{"formula": "monoclinic Sn2Ge4SeSTe4", "sg": "#6", "xc": "PET-MAD-S 1.6 (machine-learned potential)", "alloy formation enthalpy from the P3m1 parent compounds SnGe2SeTe2 and SnGe2STe2 [meV/atom]": 0.064}